First-principles data

GaAs, osmium-on-gallium substitution, charge 0, spin 1/2, about C3v symmetry, nucleus: As with 1 Os at 2.40 Å and 3 Ga at 2.46 Å, 2.4 Å from the atom with the most spin
functional: DD-PBE0 on HSE06 geometries
remark: sensitive to the k-mesh
⁷⁵As NQCC: -53.6 MHz
spin density integrated over the atom's Voronoi cell: 0.085 electrons